{"formula": "Ca3Zn8In3", "sg": "No. 12", "case": "neutral In-site vacancy (8-fold site), 28-atom cell", "xc": "r²SCAN", "mean density of states in a window of roughly ±0.4 eV centred on E_F [states/eV per atom]": 0.418}
{"formula": "HfIr4Al3", "sg": "No. 123", "case": "neutral Ir-site vacancy, 32-atom cell, from the pure elements", "xc": "r²SCAN", "E_form [eV]": 2.02}
{"formula": "RbGdTe4 (100) surface", "sg": "No. 125", "case": "6.8 Å film", "xc": "HSE06", "maximum site-projected spin moment [μB]": 6.907}
{"formula": "BaCaGa2Si2", "sg": "P63/mmc", "xc": "HSEsol", "mean density of states in a window of roughly ±0.4 eV centred on E_F [states/eV per atom]": 0.336}
{"formula": "VSi2", "sg": "No. 139", "case": "Si-site Pb, 1 in 18", "xc": "vdW-DF3-opt2", "mean density of states in a window of roughly ±0.4 eV centred on E_F [states/eV per atom]": 0.454}
{"formula": "Co2Cu3NiAl6", "sg": "No. 6", "xc": "vdW-DF-C09", "calculated energy band gap [eV]": 0.00}
{"formula": "Mo2Al", "sg": "No. 164", "xc": "PBEsol", "Θ_D (elastic) [K]": 450.1}
{"formula": "LaRhAsF", "sg": "P4/nmm", "case": "(100) surface, 12.0 Å film", "xc": "HISS", "remark": "doubtful: it includes the strain energy of another functional's geometry", "surface energy per unit area [J m-2]": 0.97}
{"formula": "Sc4RuCo (100) surface", "sg": "No. 97", "case": "12.5 Å film", "xc": "PBEsol", "surface energy per unit area [J m-2]": 1.36}
{"formula": "Hf3Mo2Pd", "sg": "No. 65", "xc": "r²SCAN", "a-axis length [Å]": 4.748, "lattice parameter b [Å]": 13.81, "lattice constant c [Å]": 3.302}
{"formula": "LaInO (100) surface", "sg": "No. 129", "case": "8.1 Å film", "xc": "HISS+SOC", "remark": "doubtful: it includes the strain energy of another functional's geometry", "surface energy per unit area [J m-2]": 0.71}
{"formula": "Ta3Nb4 (110) surface", "sg": "No. 139", "case": "11.6 Å film", "xc": "WC", "remark": "doubtful", "mean density of states in a window of roughly ±0.2 eV centred on E_F [states/eV per atom]": 1.458}
{"formula": "CoAl3", "sg": "No. 63", "case": "neutral Al-site vacancy (12-fold site), 24-atom cell, Co-rich", "xc": "r2SCAN+rVV10", "remark": "doubtful: the cells may be in different spin or electronic states, so their differences needn't come from the stated change", "E_form [eV]": 1.43}
{"formula": "MnAu2Ag (100) surface", "sg": "No. 119", "case": "4.0 Å film", "xc": "LDA", "net magnetization [Bohr magnetons per atom]": 1.08}
{"formula": "Ca3AsP2", "sg": "P-62m", "case": "neutral Ca vacancy (site 1 of 2), 36-atom cell, from the pure elements", "xc": "PBEsol", "E_form [eV]": 3.99}
{"formula": "Nb3WMo6", "sg": "No. 11", "xc": "PBEsol", "Θ_D (elastic) [K]": 430.1}
{"formula": "NpNi2Ge2 (100) surface", "sg": "No. 139", "case": "8.0 Å film", "xc": "r²SCAN", "remark": "not the ground state", "net magnetization [Bohr magnetons per atom]": 0.81}
{"formula": "ordered Ba0.8Ca0.2F2", "sg": "No. 87", "xc": "r²SCAN", "enthalpy of formation [eV atom⁻¹]": -4.17}
{"formula": "InNiO3", "sg": "No. 161", "xc": "PBEsol", "remark": "doubtful: the moment doesn't fit the electron count, so bands are partly filled on this k-mesh", "calculated E_LUMO − E_HOMO [eV]": 0.000}
{"formula": "TlGeVCl6", "sg": "No. 149", "case": "neutral H in an interstitial position, 27-atom cell", "xc": "PBEsol", "net magnetic moment of the simulation cell (spin only) [μB]": 7, "maximum site-projected spin moment [μB]": 2.069}
{"formula": "ZnVO3", "sg": "No. 63", "xc": "r²SCAN", "enthalpy of formation [eV atom⁻¹]": -2.23}
{"formula": "Sc6In2O", "sg": "No. 225", "xc": "MACE-MPA-0 (machine-learned potential)", "bulk modulus K [GPa]": 73}
{"formula": "TiNi4 (110) surface", "sg": "No. 87", "case": "11.9 Å film", "xc": "r²SCAN", "mean density of states in a window of roughly ±0.2 eV centred on E_F [states/eV per atom]": 1.137}
{"formula": "M'-GdTaO4", "case": "Gd-site Lu, 1 in 4", "xc": "PET-OMat-S (machine-learned potential)", "substitution energy E_sub [eV]": -0.24}
{"formula": "Y4AgAl3 (110) surface", "sg": "No. 123", "case": "7.5 Å film", "xc": "r2SCAN+SOC", "work function φ [eV]": 3.59}
{"formula": "LaPdAuIn", "sg": "No. 160", "case": "Au-site Li, 1 in 8", "xc": "HSE06", "substitution energy E_sub [eV]": 0.64}
{"formula": "CrFeCoGa", "sg": "No. 216", "xc": "vdW-DF", "mean density of states in a window of roughly ±0.2 eV centred on E_F [states/eV per atom]": 0.835, "Fermi-surface average of v_F [10⁵ m/s]": 0.900, "spin polarization P close to the Fermi level [%]": 93.02, "maximum site-projected spin moment [μB]": 1.613}
{"formula": "Y5HfP6 (010) surface", "sg": "No. 12", "case": "17.6 Å film", "xc": "HSE06", "work function φ [eV]": 3.11}
{"formula": "Ca2N2I (010) surface", "sg": "No. 15", "case": "6.1 Å film", "xc": "PBEsol", "surface energy per unit area [J m-2]": 0.55}
{"formula": "Ag2Ga4As2SeS3", "sg": "No. 5", "xc": "PBEsol", "transverse acoustic velocity v_T in polycrystalline form [km/s]": 2.260, "Θ_D (elastic) [K]": 268.6}
{"formula": "ZnInSn (110) surface", "sg": "No. 216", "case": "13.9 Å film", "xc": "r²SCAN", "remark": "doubtful", "mean density of states in a window of roughly ±0.2 eV centred on E_F [states/eV per atom]": 0.444}
{"formula": "NbIrCo (11-20) surface", "sg": "No. 194", "case": "8.4 Å film", "xc": "r²SCAN", "surface energy per unit area [J m-2]": 2.52}